Computed values

r2SCAN+U with the gap of HSE06, with independent particles predicts that Gd2MoO6 (C2/c) has a thin-film extinction coefficient (k) at λ = 193 nm of 0.76 and a film RI at 193 nm of 2.33.

r2SCAN+rVV10 gives LiSm2GaO (P4/mmm, no. 123) a volume of 18.9 Å³ per atom.

phonons alone in PBEsol, at 300 K gives Ti4NbC4 (C2/m, no. 12) an electron λ_mfp(300 K) of 10.8 nm.

r2SCAN, from the optical spectrum gives Co2Al2Si (P-3m1, no. 164) a free-carrier plasma energy of 5.02 eV.

DFT (r2SCAN) predicts that a (1 0 3) slab of SmCuSb2 (P4/nmm, no. 129) has a WF of 4.19 eV.

phonons alone in r2SCAN, at 300 K predicts that NbMo (Cmmm) has a r2SCAN electron mean free path at 300 K, including any spin-orbit correction of 13.5 nm and a ρ_ph(300 K) from r2SCAN with any SOC correction of 5.30 μΩ cm.

DFT (r2SCAN) gives a (0 1 0) slab of Ti4Ir3 (P-1, no. 2) a surface energy σ of 2.05 J/m².

DFT (r2SCAN) predicts that Hf4CdC3 (P63/mmc, no. 194) has a bulk modulus B of 163 GPa.

DFT (r2SCAN) predicts that Ti3Ta2C4 (C2/m, no. 12) has a phonon-limited resistivity at 300 K along the most conductive direction (r2SCAN) of 22.80 μΩ cm.

r2SCAN+rVV10 predicts that SbSiTe3 (R-3, no. 148) has a volume of 32.4 Å³ per atom.

hybrid DFT (HSE06) predicts that In2SbAs (I-42d, no. 122) (temperature: 300) has a lattice thermal conductivity along the most conductive direction at 300 K from the Boltzmann transport equation with HSE06 of 14.28 W/(m K), an average isotopically pure lattice thermal conductivity at 300 K (BTE, HSE06) of 13.99 W/(m K), a four-phonon scattering fraction for heat-carrying phonons at 300 K (BTE, HSE06) of 13.4 %, a phonon MFP at 50% of cumulative κ_L at 300 K from the HSE06 Boltzmann transport equation of 440.9 nm, a κ_L along a at 300 K (HSE06, BTE) of 14.28 W/(m K) and a κ_lat along the b axis at 300 K from the phonon Boltzmann equation in HSE06 of 14.28 W/(m K).

r2SCAN+rVV10 predicts that a (1 0 0) slab of Ba3Sn2 (P4/mbm, no. 127) has a surface energy σ of 0.60 J/m².

r2SCAN, from the optical spectrum predicts that Np2Ni3Si5 (Ibam, no. 72) has a free-carrier plasma energy of 1.90 eV.

r2SCAN+rVV10 predicts that cristobalite-like germanium(IV) selenide (I-42d, no. 122) has a rigidity modulus of 14 GPa and a Young's modulus E of 35 GPa. In the lab, GeSe2 (amorphous) shows a shear modulus of 10 GPa and a Young's modulus of 27.5 GPa.

r2SCAN+rVV10 predicts that a (2 0 1) slab of BaMnSe2 (Pnma, no. 62) has a surface energy σ of 0.62 J/m².

DFT (PBEsol) predicts that a (2 3 1) slab of Ga4Te (I4/m, no. 87) has a WF of 4.39 eV.

Boltzmann equation in r2SCAN+U gives CuMo2O7 (P2/c) a mean relative phonon linewidth at 300 K (BTE, r2SCAN+U) of 15.13 %.

DFT (r2SCAN) predicts that a (1 0 5) slab of CaZr2Ir2 (I4/mmm, no. 139) has a surface energy σ of 1.49 J/m².

DFT (r2SCAN) predicts that tin ditelluride (P-3m1, no. 164) has a charge-current spin polarization P_j (majority spin positive) of 0.00 %, a min. plasma freq. over all directions of 6.13 eV, a maximum directional plasma frequency ω_p,max of 7.26 eV, a bulk resistivity times mean free path, ρ_0λ of 11.8 10⁻¹⁶ Ω m², a product of bulk resistivity and mean free path along the most favourable axis of 9.7 10⁻¹⁶ Ω m² and a worst-axis ρλ product of 13.2 10⁻¹⁶ Ω m².

Boltzmann equation in r2SCAN predicts that bixbyite gadolinium sesquioxide (temperature: 300) has an average phonon linewidth-to-frequency ratio at 300 K from the Boltzmann transport equation with r2SCAN of 1.53 %.

hybrid DFT (HSE06) gives ScSe2 (C2/m) (temperature: 300) a lattice thermal conductivity along the most conductive direction at 300 K from the Boltzmann transport equation with HSE06 of 8.13 W/(m K), an average isotopically pure lattice thermal conductivity at 300 K (BTE, HSE06) of 6.01 W/(m K), a four-phonon scattering fraction for heat-carrying phonons at 300 K (BTE, HSE06) of 9.0 %, a phonon MFP at 50% of cumulative κ_L at 300 K from the HSE06 Boltzmann transport equation of 30.5 nm, a κ_L along a at 300 K (HSE06, BTE) of 2.68 W/(m K) and a κ_lat along the b axis at 300 K from the phonon Boltzmann equation in HSE06 of 8.13 W/(m K).

r2SCAN+rVV10 gives a (1 1 0) slab of Mg5Te4S (I-4, no. 82) a surface energy σ of 0.64 J/m².

DFT (r2SCAN) predicts that Tl2Cu2HfS4 (C2/m) has a magnetic moment per atom of 0.00 Bohr magnetons per atom.

DFT (r2SCAN) predicts that trizinc diantimonide (C2/m, no. 12) has a heat of formation of -0.06 eV per atom. In experiments on Zn3Sb2 (phase not stated), the formation enthalpy is -30.5 kJ/mol (298 K).